Simulation summary

Task: estimate the r²SCAN result for Ti3Mo2 in I4/mmm.
Answer: heat of formation -0.02 eV per atom

Task: estimate the r²SCAN result for AlTiTaO6 in P-421m.
Answer: heat of formation -3.22 eV per atom

Task: estimate the r²SCAN result for Ta2Ni2H3 in Pmc21.
Answer: heat of formation -0.17 eV per atom

Q: What does r²SCAN give for CaC2-type LuC2?
A: The heat of formation is -0.31 eV per atom.
Experiment gives LuC2 (I4/mmm) a formation enthalpy of -117 kJ/mol (298 K).

Q: What does r²SCAN give for MgNiGe2 in Pbam?
A: The heat of formation is -0.14 eV per atom.

Q: What does GGA-PBEsol give for Li2Cd2Sn in P4/mbm?
A: The heat of formation is -0.21 eV per atom.

Q: What does r2SCAN+rVV10 give for Ge4HBr3·2H2O in P1?
A: The heat of formation is -0.59 eV per atom.

Task: estimate the r²SCAN result for KNaMg2F6 in I4mm.
Answer: heat of formation -3.52 eV per atom